{"formula": "PSI", "sg": "P212121", "xc": "r2SCAN+rVV10", "shortest P–S bond length [angstrom]": 2.12, "shortest P–I bond length [angstrom]": 2.51}
{"formula": "LaAgAuSi2", "sg": "I-4m2", "xc": "DFT-r2SCAN", "distance between nearest silicon atoms [angstrom]": 2.35, "shortest Ag–Si bond length [angstrom]": 2.60, "shortest Au–Si bond length [angstrom]": 2.60, "shortest La–Si bond length [angstrom]": 3.28}
{"formula": "Bi2CdRhO6", "sg": "R3", "xc": "DFT-r2SCAN", "shortest Rh–O bond length [angstrom]": 1.99, "shortest Cd–O bond length [angstrom]": 2.19, "shortest Bi–O bond length [angstrom]": 2.32}
{"formula": "C7H4O3S", "sg": "P21/c", "xc": "r2SCAN+rVV10", "shortest H–O bond length [angstrom]": 0.98, "shortest C–H bond length [angstrom]": 1.08, "shortest C–O bond length [angstrom]": 1.22, "distance between nearest carbon atoms [angstrom]": 1.38, "shortest C–S bond length [angstrom]": 1.75}